Simulation summary

SrLa2Zn2Ga2 in R-3m; DFT-r2SCAN; reflectivity for light of wavelength 450 nm 63 %; reflectivity for light of wavelength 550 nm 66 %; reflectivity for light of wavelength 633 nm 62 %; reflectivity for light of wavelength 650 nm 61 %
TiHg<sub>2</sub>Cd intermetallic in P4/mmm, #123; DFT-r2SCAN; reflectivity for light of wavelength 450 nm 50 %; reflectivity for light of wavelength 550 nm 46 %; reflectivity for light of wavelength 633 nm 46 %; reflectivity for light of wavelength 650 nm 46 %
cobalt platinum selenide Co<sub>2</sub>PtSe<sub>4</sub> in Fd-3m, #227; DFT-r2SCAN; reflectivity for light of wavelength 450 nm 47 %; reflectivity for light of wavelength 550 nm 52 %; reflectivity for light of wavelength 633 nm 50 %; reflectivity for light of wavelength 650 nm 50 %
Pd<sub>3</sub>Ag<sub>3</sub>Au<sub>2</sub> intermetallic in Pmmm, #47; DFT-r2SCAN; reflectivity for light of wavelength 450 nm 50 %; reflectivity for light of wavelength 550 nm 56 %; reflectivity for light of wavelength 633 nm 60 %; reflectivity for light of wavelength 650 nm 60 %